First-principles data

monoclinic InGaZnO₄ (space group P2/m), Ga–O defect pair (Ga_Zn–Oᵢ), Ga and Zn ordered in rows, charge 0, spin 1/2, about C1 symmetry / PBEsol on HSE06 geometries (remark: this charge is never the stable one) / net spin on all the Ga atoms: 0.00 electrons / net spin on all the In atoms: 0.00 electrons / net spin on all the O atoms: 0.97 electrons / net spin on all the Zn atoms: 0.03 electrons